Relaxed structures from a DFT study of the reaction Ta-O + H2S → Ta-SH + H-O of one molecule with one Ta-O bond in amorphous Ta2O5

They can include metastable forms, forms that only their symmetry keeps from distorting, and reference structures, such as a clean host or a free molecule. Many lattices were held, and may come from another functional. Learned potentials proposed many of the starting structures, and made any amorphous part.

A cell of the film with the gas or its products, at a minimum along the reaction's path (2 H, 75 O, 1 S and 30 Ta atoms), relaxed in r2SCAN+rVV10:
108
Lattice="11.4141 -0.3485 -0.2164 -0.3485 11.3218 0.1298 -0.2164 0.1297 11.1286" pbc="T T T"
Ta 9.721 8.281 -0.092
O 3.351 2.283 -0.009
O 9.562 10.409 -0.007
O 10.365 6.528 0.137
O 8.605 4.338 0.25
Ta 0.336 0.101 0.523
Ta 8.556 0.604 0.547
Ta 4.991 10.072 0.498
O 6.12 5.538 0.707
O 6.831 10.786 1.027
O -0.116 3.747 1.124
Ta 6.897 3.841 1.334
Ta 10.338 4.978 1.31
O 10.32 0.812 1.446
O 7.819 2.092 1.38
O 8.621 8.335 1.42
O 5.209 3.04 1.546
O 4.597 -0.068 1.795
O 5.041 8.622 1.777
O 1.489 1.71 1.922
Ta 3.363 2.567 1.919
O 2.761 4.291 2.133
O 0.592 10.479 2.193
O 0.573 5.916 2.28
Ta -0.076 2.58 2.732
O 9.868 3.577 2.787
O 9.252 5.976 2.77
O 2.166 7.949 2.769
Ta 2.396 6.04 2.912
O 10.839 8.023 2.884
O 7.223 4.348 3.049
O 4.281 6.373 3.021
Ta 9.003 7.996 3.313
Ta 5.303 7.969 3.506
O 3.771 1.814 3.57
Ta 1.102 9.29 3.591
Ta 4.606 0.008 3.741
O 7.098 7.518 3.673
O 10.49 1.079 3.889
O 8.832 9.854 3.927
O 5.41 9.835 4.014
O 2.605 10.379 3.992
O 0.828 3.421 4.181
Ta 8.857 4.582 4.194
O 6.274 1.088 4.274
O 2.077 5.761 4.729
O 8.454 2.889 4.933
O -0.108 10.027 4.991
O 10.559 4.899 5.1
Ta 9.757 10.968 5.148
O 9.511 7.531 5.226
O 4.179 7.936 5.163
O 7.844 5.467 5.558
O 1.332 8.133 5.571
Ta 7.044 1.919 5.694
O 4.287 0.022 5.805
Ta 0.798 4.431 5.857
S 1.188 0.812 5.964
O 8.699 0.58 6.06
O 5.69 3.174 6.113
O 2.548 3.404 6.206
Ta 2.961 7.022 6.212
O 4.195 5.511 6.316
Ta -0.293 8.747 6.636
Ta 8.586 6.621 6.844
O 9.879 9.803 6.754
H 1.187 11.115 6.899
H 1.292 1.677 6.984
Ta 4.122 3.763 7.03
O 7.359 7.936 7.117
O 6.542 0.735 7.244
O -0.035 3.47 7.2
O 1.537 5.747 7.192
Ta 4.776 -0.053 7.523
O 10.364 6.99 7.493
O 7.993 2.689 7.734
O 5.204 9.563 7.892
O 3.137 7.46 8.026
O 0.814 9.337 8.035
Ta 8.549 0.75 8.091
O 4.261 1.881 8.083
O 10.344 1.06 8.221
O 8.156 5.385 8.304
O 2.725 10.834 8.609
O 1.786 2.136 8.704
O 7.703 10.355 8.724
O 3.87 4.633 8.753
Ta 6.638 8.71 8.839
Ta 0.093 2.979 9.126
O 5.867 6.86 9.126
Ta 2.14 6.104 9.193
Ta 8.125 3.819 9.307
O 9.966 3.647 9.467
O 1.082 4.608 9.595
O 8.41 8.067 9.636
Ta 3.171 1.275 9.675
Ta 1.623 9.5 9.798
O 8.161 1.524 9.949
O 1.238 7.57 9.912
O 6.252 3.894 9.977
O 4.862 0.298 10.125
Ta 5.125 5.538 10.136
O 5.933 9.131 10.499
O 0.033 1.825 10.641
O 3.383 6.119 10.672
O 1.517 11.359 10.727
O 3.196 9.314 10.807
O -0.107 9.632 10.833

A cell of the film with the gas or its products, at a minimum along the reaction's path (2 H, 75 O, 1 S and 30 Ta atoms), relaxed in r2SCAN+rVV10:
108
Lattice="11.4141 -0.3485 -0.2164 -0.3485 11.3218 0.1298 -0.2164 0.1297 11.1286" pbc="T T T"
Ta 9.712 8.265 -0.085
O 3.349 2.252 0.018
O 9.551 10.392 0.002
O 10.359 6.512 0.141
O 8.601 4.33 0.26
Ta 0.323 0.086 0.538
Ta 4.994 10.055 0.509
Ta 8.55 0.588 0.552
O 6.114 5.527 0.712
O 6.837 10.763 1.05
O -0.119 3.738 1.133
Ta 6.888 3.828 1.336
Ta 10.33 4.964 1.315
O 7.803 2.08 1.377
O 8.619 8.313 1.431
O 10.305 0.801 1.46
O 5.199 3.032 1.57
O 4.601 -0.085 1.813
O 5.057 8.606 1.797
O 1.477 1.696 1.937
Ta 3.355 2.558 1.935
O 2.749 4.282 2.144
O 0.575 10.467 2.212
O 0.566 5.912 2.288
Ta -0.083 2.569 2.743
O 9.858 3.561 2.795
O 9.246 5.962 2.778
O 2.17 7.944 2.789
Ta 2.384 6.031 2.922
O 10.837 8.009 2.906
O 4.274 6.353 3.033
O 7.214 4.339 3.051
Ta 8.997 7.975 3.326
Ta 5.298 7.942 3.52
O 3.74 1.794 3.59
Ta 1.094 9.279 3.608
Ta 4.608 -0.009 3.748
O 7.094 7.495 3.69
O 10.521 1.054 3.906
O 8.81 9.841 3.924
O 5.391 9.81 4.044
O 2.579 10.398 4.005
O 0.825 3.418 4.185
Ta 8.839 4.566 4.198
O 6.261 1.08 4.279
O 2.063 5.754 4.742
O 8.438 2.874 4.938
O -0.118 10.035 5.003
H 1.717 0.835 5.057
O 10.544 4.891 5.106
Ta 9.73 10.949 5.147
O 9.507 7.524 5.233
O 4.172 7.911 5.178
O 7.839 5.453 5.568
O 1.328 8.135 5.587
Ta 7.03 1.906 5.707
O 4.267 0.026 5.81
Ta 0.778 4.43 5.862
O 8.68 0.569 6.061
O 5.674 3.16 6.128
S 1.127 0.645 6.248
O 2.529 3.376 6.217
Ta 2.947 7.01 6.229
O 4.174 5.487 6.329
H 1.385 1.888 6.656
Ta -0.283 8.761 6.666
Ta 8.592 6.614 6.845
O 9.857 9.791 6.761
Ta 4.106 3.743 7.045
O 7.357 7.921 7.121
O -0.045 3.471 7.213
O 1.526 5.733 7.203
O 6.529 0.719 7.252
O 10.368 6.987 7.496
O 7.984 2.675 7.737
Ta 4.409 11.252 7.656
O 5.201 9.549 7.887
O 3.129 7.441 8.043
Ta 8.543 0.735 8.096
O 4.252 1.856 8.097
O 0.805 9.304 8.082
O 10.342 1.042 8.21
O 8.166 5.372 8.309
O 1.791 2.138 8.741
O 7.701 10.338 8.721
O 2.743 10.8 8.657
O 3.865 4.61 8.768
Ta 6.631 8.696 8.838
Ta 0.093 2.957 9.128
O 5.861 6.846 9.128
Ta 2.131 6.087 9.213
Ta 8.125 3.807 9.309
O 9.96 3.619 9.481
O 1.068 4.595 9.608
O 8.402 8.053 9.641
Ta 3.165 1.249 9.694
Ta 1.622 9.482 9.829
O 8.155 1.501 9.95
O 6.252 3.88 9.99
O 1.243 7.548 9.951
Ta 5.122 5.523 10.141
O 4.868 0.294 10.163
O 5.929 9.121 10.5
O 0.011 1.8 10.646
O 3.381 6.096 10.685
O 1.506 11.342 10.748
O 3.195 9.296 10.847
O -0.115 9.614 10.856

A cell of the film with the gas or its products, at a minimum along the reaction's path (2 H, 75 O, 1 S and 30 Ta atoms), relaxed in r2SCAN+rVV10:
108
Lattice="11.4141 -0.3485 -0.2164 -0.3485 11.3218 0.1298 -0.2164 0.1297 11.1286" pbc="T T T"
O 9.584 10.332 -0.061
O 3.361 2.23 -0.025
O 10.375 6.474 0.086
O 8.581 4.306 0.255
Ta 8.565 0.54 0.521
Ta 5 10.052 0.499
O 6.137 5.449 0.719
Ta 0.024 11.288 0.66
O 6.855 10.718 1.043
O -0.094 3.73 1.058
Ta 10.362 4.968 1.29
O 10.355 0.729 1.364
O 7.863 2.027 1.377
Ta 6.947 3.786 1.401
O 8.671 8.273 1.417
O 5.258 2.966 1.54
O 4.618 -0.085 1.807
O 5.04 8.598 1.794
O 1.535 1.644 1.914
Ta 3.402 2.517 1.899
O 2.821 4.26 2.055
O 0.606 5.884 2.235
O 0.608 10.401 2.199
Ta -0.064 2.533 2.608
O 9.883 3.541 2.719
O 9.304 5.945 2.777
O 2.184 7.872 2.841
Ta 2.419 5.955 2.919
O 4.294 6.323 3.023
O 10.87 7.999 2.951
O 7.276 4.285 3.106
Ta 9.021 8.001 3.336
Ta 5.304 7.938 3.517
O 3.799 1.8 3.571
Ta 4.623 -0.006 3.748
O 10.378 1.116 3.745
O 7.112 7.509 3.68
Ta 1.138 9.231 3.654
O 8.903 9.84 3.897
O 0.922 3.421 3.98
O 2.626 10.361 3.98
O 5.403 9.797 4.053
Ta 8.994 4.547 4.198
O 6.304 1.08 4.286
O 2.083 5.604 4.736
O 8.538 2.865 4.955
O -0.035 10.098 5.026
O 10.711 4.68 5.054
O 4.132 7.865 5.144
Ta 9.824 11.043 5.101
O 9.552 7.543 5.247
O 7.995 5.442 5.569
O 1.312 8.084 5.562
Ta 7.114 1.899 5.692
O 4.279 0.053 5.795
Ta 0.939 4.094 5.795
S 0.828 1.375 5.88
O 8.748 0.582 6.06
O 2.734 3.316 6.142
O 5.826 3.202 6.18
Ta 2.919 6.927 6.185
O 4.269 5.49 6.317
Ta -0.273 8.827 6.647
O 9.911 9.886 6.747
H 10.252 3.079 6.896
Ta 8.642 6.636 6.867
H 1.097 1.016 7.143
Ta 4.244 3.769 7.054
O 7.357 7.906 7.098
O 6.587 0.728 7.248
O 11.153 3.34 7.17
O 1.63 5.524 7.177
Ta 4.803 -0.057 7.497
O 10.4 7.063 7.522
O 8.128 2.663 7.715
O 5.22 9.55 7.853
O 3.099 7.42 7.975
O 0.858 9.395 8.019
Ta 8.604 0.694 8.089
O 4.309 1.865 8.1
O 10.383 1.078 8.298
O 8.24 5.363 8.309
O 2.785 10.822 8.607
O 1.791 2.174 8.677
O 7.737 10.3 8.701
O 3.879 4.614 8.769
Ta 6.631 8.681 8.816
O 5.88 6.834 9.127
Ta 2.163 6.038 9.165
Ta 0.138 2.954 9.319
Ta 8.135 3.798 9.302
Ta 3.169 1.251 9.633
O 9.96 3.575 9.568
O 8.393 8.007 9.614
O 1.107 4.588 9.715
Ta 1.656 9.446 9.778
O 8.126 1.451 9.927
O 6.251 3.884 9.854
O 1.259 7.527 9.855
Ta 5.145 5.513 10.148
O 4.853 0.297 10.183
O 5.933 9.124 10.474
O 3.402 6.121 10.646
O 0.128 1.772 10.728
O 1.513 11.302 10.682
O 3.222 9.275 10.8
O -0.076 9.538 10.834
Ta 9.501 8.359 11.002

A cell of the film after the reaction (2 H, 75 O, 1 S and 30 Ta atoms), relaxed in r2SCAN+rVV10:
108
Lattice="11.4141 -0.3485 -0.2164 -0.3485 11.3218 0.1298 -0.2164 0.1297 11.1286" pbc="T T T"
O 3.375 2.213 -0.013
O 10.363 6.48 0.08
O 8.555 4.316 0.257
Ta 8.551 0.547 0.513
Ta 4.986 10.074 0.485
O 6.103 5.434 0.714
Ta 0.013 11.301 0.661
O 6.846 10.727 1.044
O -0.104 3.735 1.052
Ta 10.348 4.966 1.275
O 10.336 0.733 1.363
O 7.848 2.035 1.371
Ta 6.929 3.791 1.414
O 8.676 8.282 1.417
O 5.245 2.961 1.583
O 4.612 -0.069 1.807
O 5.026 8.613 1.786
O 1.51 1.628 1.896
Ta 3.388 2.506 1.903
O 2.797 4.248 2.055
O 0.59 5.89 2.227
O 0.593 10.39 2.19
Ta -0.079 2.534 2.608
O 9.872 3.542 2.711
O 9.298 5.952 2.773
O 2.173 7.878 2.831
Ta 2.401 5.952 2.904
O 4.28 6.322 2.999
O 10.857 8.015 2.988
O 7.272 4.301 3.11
Ta 9.001 7.998 3.337
Ta 5.283 7.935 3.499
O 3.747 1.783 3.584
Ta 4.625 -0.006 3.745
O 10.395 1.105 3.749
O 7.094 7.507 3.671
Ta 1.135 9.23 3.653
O 8.884 9.842 3.904
O 0.919 3.385 3.985
O 2.612 10.377 3.981
O 5.389 9.793 4.056
Ta 9.001 4.558 4.197
O 6.288 1.093 4.283
O 2.068 5.597 4.716
O 8.532 2.872 4.943
O 10.722 4.67 5.033
O -0.02 10.161 5.035
H 1.607 1.108 5.126
O 4.102 7.862 5.121
Ta 9.81 11.036 5.096
O 9.536 7.543 5.245
O 1.288 8.091 5.545
O 8.005 5.435 5.582
Ta 7.108 1.914 5.688
O 4.265 0.061 5.792
Ta 0.927 4.054 5.803
O 8.745 0.599 6.055
O 2.757 3.308 6.064
S 0.799 1.385 6.165
O 5.82 3.215 6.181
Ta 2.899 6.912 6.164
O 4.266 5.499 6.309
Ta -0.283 8.839 6.643
O 9.868 9.865 6.734
H 10.17 3.175 6.912
Ta 8.634 6.647 6.872
Ta 4.226 3.772 7.036
O 7.338 7.908 7.095
O 6.579 0.737 7.239
O 11.098 3.351 7.162
O 1.632 5.485 7.164
Ta 4.79 -0.046 7.496
O 10.397 7.069 7.517
O 8.118 2.679 7.706
O 5.207 9.56 7.851
O 3.063 7.417 7.95
O 0.846 9.402 8.011
Ta 8.588 0.703 8.085
O 4.295 1.872 8.085
O 10.37 1.089 8.281
O 8.227 5.378 8.316
O 2.774 10.835 8.606
O 1.814 2.288 8.713
O 7.725 10.308 8.692
O 3.853 4.625 8.755
Ta 6.617 8.688 8.812
O 5.86 6.846 9.133
Ta 2.142 6.035 9.159
Ta 0.109 2.965 9.309
Ta 8.113 3.809 9.3
Ta 3.142 1.267 9.617
O 9.937 3.591 9.575
O 8.382 8.017 9.607
O 1.048 4.629 9.717
O 6.226 3.889 9.833
O 1.256 7.543 9.847
Ta 1.642 9.457 9.771
O 8.111 1.461 9.917
Ta 5.12 5.513 10.137
O 4.845 0.312 10.173
O 5.924 9.141 10.471
O 3.378 6.118 10.643
O 0.095 1.778 10.711
O 1.49 11.321 10.666
O 3.207 9.294 10.799
O -0.088 9.548 10.828
Ta 9.494 8.368 10.993
O 9.355 10.471 11.061

A cell of the film with the gas or its products, at a minimum along the reaction's path (2 H, 75 O, 1 S and 30 Ta atoms), relaxed in r2SCAN+rVV10:
108
Lattice="11.4141 -0.3485 -0.2164 -0.3485 11.3218 0.1298 -0.2164 0.1297 11.1286" pbc="T T T"
Ta 9.706 8.247 -0.075
O 3.351 2.255 0.028
O 9.541 10.372 0.017
O 10.357 6.494 0.147
O 8.593 4.316 0.28
Ta 0.315 0.073 0.537
Ta 4.984 10.049 0.518
Ta 8.54 0.576 0.563
O 6.113 5.514 0.73
O -0.107 3.726 1.143
O 6.82 10.755 1.059
Ta 10.333 4.946 1.321
O 7.797 2.065 1.39
Ta 6.89 3.822 1.366
O 8.604 8.285 1.435
O 10.301 0.792 1.458
O 5.198 3.026 1.59
O 4.579 -0.1 1.828
O 5.041 8.596 1.799
O 1.481 1.681 1.942
Ta 3.354 2.553 1.948
O 2.739 4.272 2.159
O 0.572 10.455 2.214
O 0.565 5.905 2.3
Ta -0.081 2.547 2.749
O 9.862 3.538 2.799
O 9.247 5.938 2.787
O 2.172 7.938 2.822
Ta 2.378 6.022 2.942
O 10.827 7.996 2.9
O 4.271 6.339 3.034
O 7.223 4.323 3.077
Ta 8.988 7.949 3.328
Ta 5.285 7.931 3.524
O 3.739 1.793 3.604
Ta 1.075 9.273 3.614
O 7.081 7.483 3.697
Ta 4.584 -0.015 3.765
O 10.522 1.01 3.896
O 8.806 9.807 3.929
O 2.542 10.416 4.044
O 5.361 9.799 4.051
O 0.821 3.37 4.211
Ta 8.87 4.548 4.219
O 6.247 1.061 4.299
O 2.066 5.727 4.757
O 8.452 2.85 4.941
O -0.124 9.993 5.022
O 10.575 4.868 5.096
H 1.709 0.651 5.187
O 9.501 7.493 5.242
O 4.164 7.896 5.181
Ta 9.725 10.916 5.159
O 7.854 5.42 5.59
O 1.322 8.102 5.61
Ta 7.032 1.898 5.711
O 4.239 0.036 5.838
Ta 0.801 4.386 5.892
O 8.685 0.554 6.069
O 5.684 3.154 6.14
S 0.937 0.979 6.24
O 2.55 3.373 6.228
Ta 2.948 6.994 6.242
O 4.191 5.485 6.35
Ta -0.298 8.724 6.662
O 9.843 9.761 6.768
Ta 8.582 6.594 6.865
Ta 4.116 3.738 7.063
O 7.344 7.902 7.132
H 1.067 11.297 7.132
O 1.543 5.71 7.222
O 6.533 0.712 7.257
O -0.087 3.522 7.261
O 10.361 6.964 7.513
O 7.992 2.664 7.748
Ta 4.414 11.256 7.676
O 5.195 9.548 7.899
Ta 8.548 0.727 8.103
O 4.262 1.861 8.122
O 3.125 7.444 8.052
O 0.791 9.345 8.062
O 10.346 1.035 8.219
O 8.163 5.359 8.331
O 2.717 10.816 8.637
O 1.785 2.135 8.749
O 7.699 10.329 8.728
O 3.857 4.612 8.786
Ta 6.627 8.69 8.847
Ta 0.095 2.965 9.146
O 5.86 6.84 9.145
Ta 2.134 6.081 9.222
Ta 8.12 3.791 9.327
O 9.953 3.605 9.518
O 1.07 4.595 9.638
O 8.397 8.043 9.649
Ta 3.156 1.255 9.704
Ta 1.613 9.477 9.824
O 1.226 7.551 9.931
O 8.15 1.486 9.96
O 6.245 3.875 9.991
O 4.854 0.276 10.159
Ta 5.12 5.518 10.158
O 5.92 9.116 10.507
O 0.004 1.784 10.652
O 3.379 6.106 10.697
O 3.185 9.291 10.835
O 1.503 11.334 10.751
O -0.122 9.605 10.854

A cell of the film after the reaction (2 H, 75 O, 1 S and 30 Ta atoms), relaxed in r2SCAN+rVV10:
108
Lattice="11.4141 -0.3485 -0.2164 -0.3485 11.3218 0.1298 -0.2164 0.1297 11.1286" pbc="T T T"
O 3.377 2.246 0.015
O 9.535 10.402 -0.028
O 10.378 6.523 0.161
O 8.574 4.344 0.301
Ta 0.309 0.095 0.502
Ta 4.97 10.084 0.518
Ta 8.537 0.58 0.605
O 6.073 5.503 0.765
O -0.128 3.721 1.133
O 6.813 10.766 1.104
Ta 10.35 4.971 1.34
O 7.829 2.079 1.437
Ta 6.895 3.83 1.4
O 10.324 0.762 1.457
O 8.727 8.354 1.471
O 5.224 2.981 1.622
O 4.565 -0.049 1.815
O 5.019 8.605 1.793
O 1.479 1.632 1.923
Ta 3.386 2.471 1.945
O 2.776 4.206 2.13
O 0.635 10.349 2.092
O 0.594 5.867 2.308
Ta -0.068 2.555 2.729
O 2.237 7.851 2.664
O 9.867 3.556 2.8
O 9.265 5.961 2.79
Ta 2.439 5.937 2.916
O 10.89 7.943 3.03
O 7.229 4.352 3.101
O 4.315 6.309 3.053
Ta 9.012 8.006 3.374
Ta 5.307 7.939 3.508
Ta 1.164 9.176 3.459
O 3.736 1.757 3.628
O 7.118 7.517 3.684
Ta 4.592 -0.038 3.777
O 10.442 1.087 3.864
O 5.422 9.808 4.032
O 8.937 9.827 3.981
O 2.62 10.294 3.991
O 0.85 3.389 4.159
Ta 8.905 4.573 4.221
O 6.256 1.071 4.312
O 2.11 5.691 4.737
O 8.449 2.885 4.959
O 0.085 10.085 4.961
O 10.619 4.87 5.071
O 4.175 7.902 5.152
Ta 9.723 11.068 5.238
O 9.53 7.5 5.268
H 0.683 10.848 5.371
O 7.896 5.442 5.614
O 1.337 8.049 5.567
Ta 7.027 1.929 5.715
O 4.245 0 5.819
Ta 0.825 4.347 5.881
O 8.667 0.6 6.11
O 5.68 3.179 6.137
S 0.844 1.047 6.157
O 2.567 3.369 6.225
Ta 2.97 6.978 6.218
O 4.219 5.486 6.35
Ta -0.245 8.676 6.638
O 9.933 9.751 6.688
Ta 8.598 6.615 6.894
Ta 4.121 3.743 7.075
O 7.347 7.915 7.141
O 1.561 5.697 7.197
H 0.935 0.359 7.302
O 6.517 0.731 7.26
O -0.125 3.594 7.284
O 10.392 6.976 7.534
Ta 4.405 11.254 7.66
O 7.946 2.705 7.791
O 5.184 9.549 7.903
O 3.131 7.44 8.028
O 0.848 9.312 8.009
O 4.259 1.866 8.101
Ta 8.486 0.77 8.172
O 10.277 1.09 8.264
O 8.17 5.402 8.369
O 2.717 10.831 8.623
O 1.783 2.193 8.744
O 7.696 10.333 8.709
O 3.849 4.626 8.794
Ta 6.614 8.698 8.857
Ta 0.073 3.004 9.134
Ta 2.132 6.091 9.206
O 5.846 6.857 9.182
Ta 8.104 3.834 9.362
O 9.932 3.612 9.554
O 1.041 4.632 9.639
Ta 3.141 1.272 9.674
O 8.378 8.039 9.659
Ta 1.626 9.491 9.791
O 1.235 7.569 9.911
O 8.1 1.5 10.01
O 6.224 3.893 10.005
O 4.851 0.288 10.152
Ta 5.099 5.527 10.184
O 5.93 9.162 10.516
O 0.022 1.803 10.639
O 3.354 6.112 10.705
O 1.5 11.347 10.713
O 3.184 9.311 10.827
O -0.141 9.632 10.756
Ta 9.515 8.401 11.021

A cell of the film with the gas or its products, at a minimum along the reaction's path (2 H, 75 O, 1 S and 30 Ta atoms), relaxed in r2SCAN+rVV10:
108
Lattice="11.6248 -0.4066 0.183 -0.3969 11.5827 -0.0749 0.1841 -0.0758 10.8159" pbc="T T T"
O 0.382 11.266 0.13
O 3.761 11.354 0.15
O 0.51 7.687 0.281
O 11.096 4.926 0.399
Ta 4.846 7.641 0.45
O 4.369 3.978 0.693
O 7.239 4.167 0.66
S 6.538 1.476 0.941
O 5.678 6.051 0.938
O 9.766 9.352 0.877
O 3.023 7.287 1.021
Ta 10.731 -0.314 1.158
O 1.682 3.909 1.176
Ta 10.306 7.658 1.2
O 3.269 1.947 1.338
H 7.104 0.287 1.389
O 11.252 1.554 1.411
O 9.412 3.576 1.473
Ta 11.432 3.388 1.71
O 2.27 9.88 1.686
O 9.014 6.437 1.997
Ta 3.52 0.049 2.087
Ta 1.652 8.15 2.084
O 5.165 8.524 2.063
Ta 7.636 3.312 2.431
O 7.297 10.792 2.357
Ta 3.989 3.337 2.644
O 11.37 7.991 2.715
O 4.58 10.884 2.921
O 9.934 11.057 2.908
O 5.837 3.477 2.993
O 1.53 6.381 3.018
O 2.08 0.362 3.299
O -0.058 4.119 3.298
Ta 6.054 9.639 3.309
O 8.324 1.81 3.382
O 7.573 8.329 3.357
O 3.887 5.119 3.518
O 4.225 1.623 3.581
O 8.14 4.621 3.625
Ta 8.065 6.566 3.807
Ta 8.757 0.078 3.895
O 2.404 3.223 3.904
O 1.895 8.773 4.01
Ta 1.58 5.028 4.259
O 6.326 6.251 4.57
O 6.989 10.797 4.834
Ta 2.726 1.324 4.917
O 5.492 8.934 5.022
O 9.357 6.67 5.1
O 9.841 0.465 5.349
Ta 4.662 5.631 5.316
O 0.119 5.518 5.427
O 1.001 1.89 5.492
Ta 1.356 9.486 5.612
O 2.294 11.162 5.638
O 2.703 5.543 5.682
O 11.347 10.3 6.098
O 8.602 9.207 6.214
O 3.939 1.954 6.328
O 5.189 4.2 6.277
O 11.436 7.882 6.369
Ta 6.691 9.473 6.466
Ta 10.452 6.019 6.634
Ta 11.176 0.78 6.68
O 7.077 2.329 6.713
O 4.636 6.892 6.764
O 2.523 8.636 6.796
O 9.09 4.724 6.96
O 10.171 2.289 7.209
Ta 10.166 9.202 7.359
O 7.069 11.023 7.421
Ta 5.333 2.58 7.512
O 4.918 9.638 7.579
O 6.889 7.944 7.735
Ta 8.509 3.071 7.807
O 9.538 7.338 7.818
O 9.667 11.157 7.781
O 0.772 0.966 7.988
Ta 3.84 7.997 8.023
O 11.518 5.653 8.323
O 5.273 0.961 8.526
O 0.036 9.911 8.498
O 2.769 10.645 8.63
O 6.728 3.67 8.732
O 8.354 1.519 9.007
O 2.355 7.182 8.951
Ta 8.522 -0.335 9.125
O 4.364 3.52 9.087
O 8.903 9.33 9.088
Ta 1.136 11.342 9.11
Ta 7.982 7.604 9.223
Ta 4.662 10.831 9.306
O 9.447 3.827 9.431
O 4.912 6.28 9.45
O 1.887 4.513 9.584
Ta 0.96 6.135 9.624
O 7.62 5.736 9.742
O 2.364 1.562 9.791
O 4.366 8.796 9.805
O 6.484 10.723 9.903
Ta 5.806 4.78 10.155
O 9.73 6.775 10.342
Ta 2.969 3.121 10.474
H 7.474 1.603 10.649
O 6.864 8.154 10.584
O 9.602 0.023 10.762
Ta 9.158 4.898 10.849

A cell of the film with the gas or its products, at a minimum along the reaction's path (2 H, 75 O, 1 S and 30 Ta atoms), relaxed in r2SCAN+rVV10:
108
Lattice="11.6248 -0.4066 0.183 -0.3969 11.5827 -0.0749 0.1841 -0.0758 10.8159" pbc="T T T"
O 0.522 11.261 0.234
O 0.53 7.721 0.293
O 3.84 11.378 0.276
O 11.094 4.979 0.407
S 7.096 1.327 0.492
Ta 4.837 7.609 0.477
O 7.253 4.181 0.619
O 4.326 4.013 0.785
O 5.699 6.055 1.022
O 3.003 7.256 1.026
O 9.834 9.365 0.998
O 1.621 3.926 1.164
Ta 10.33 7.636 1.223
Ta 10.898 -0.335 1.305
H 6.758 0.346 1.344
O 3.255 1.935 1.401
O 9.438 3.55 1.373
O 11.299 1.545 1.586
Ta 11.398 3.411 1.729
O 2.294 9.863 1.755
O 9.061 6.362 1.977
Ta 1.67 8.132 2.12
O 5.084 8.543 2.094
Ta 3.514 0.052 2.195
Ta 7.68 3.111 2.268
O 7.38 10.664 2.434
O -0.236 8.264 2.585
O 5.891 2.84 2.679
Ta 4.069 3.303 2.703
O 4.601 10.889 2.992
O 1.666 6.344 3.082
O 10.011 11.006 3.052
O 8.501 1.746 3.324
O 7.504 8.189 3.306
Ta 6.07 9.6 3.32
O 2.025 0.351 3.37
O 7.855 4.576 3.415
O 11.466 3.83 3.487
O 4.516 4.922 3.636
O 4.125 1.589 3.708
Ta 8.066 6.471 3.809
Ta 8.788 0.023 3.944
O 2.422 3.361 3.913
O 1.823 8.81 4.043
Ta 1.445 5.042 4.348
O 6.538 6.284 4.936
O 6.902 10.837 4.873
Ta 2.638 1.368 4.995
O 9.451 6.616 5.014
O 5.565 8.84 5.062
Ta 4.795 5.651 5.441
O 9.72 0.479 5.484
O 0.895 1.971 5.468
O 2.824 5.577 5.5
O 0.106 5.528 5.594
Ta 1.238 9.566 5.607
O 2.208 11.23 5.733
O 11.248 10.377 6.14
O 8.526 9.287 6.276
O 3.862 2.034 6.403
O 11.353 7.966 6.407
O 5.219 4.257 6.49
Ta 6.608 9.518 6.507
Ta 10.393 6.116 6.691
Ta 11.108 0.868 6.757
O 7.038 2.268 6.761
O 2.403 8.726 6.79
O 4.544 6.965 6.87
H 7.436 0.491 7.015
O 9.005 4.843 6.96
O 10.189 2.453 7.152
Ta 10.086 9.316 7.431
O 7.064 11.218 7.424
O 4.876 9.758 7.547
Ta 5.291 2.576 7.591
Ta 8.483 3.167 7.806
O 6.823 8.044 7.812
O 9.465 7.421 7.851
O 10.028 -0.33 7.974
O 0.794 0.996 7.986
Ta 3.725 8.146 8.013
O 11.48 5.729 8.379
O 5.224 0.937 8.563
O -0.02 9.968 8.568
O 2.734 10.581 8.745
O 6.727 3.684 8.751
O 8.5 1.573 8.867
O 2.343 7.22 8.961
O 8.83 9.425 9.136
O 4.382 3.489 9.19
Ta 1.116 11.367 9.156
Ta 7.936 7.677 9.283
Ta 8.547 -0.186 9.422
O 9.439 3.91 9.4
Ta 4.644 10.839 9.407
O 1.909 4.53 9.588
Ta 0.968 6.144 9.648
O 4.914 6.239 9.563
O 2.346 1.575 9.834
O 7.599 5.789 9.751
O 4.374 8.802 9.806
O 6.476 10.56 9.776
Ta 5.818 4.755 10.232
O 9.697 6.853 10.353
Ta 2.955 3.126 10.546
O 9.959 0.004 10.728
O 6.851 8.171 10.688
Ta 9.14 4.963 10.844
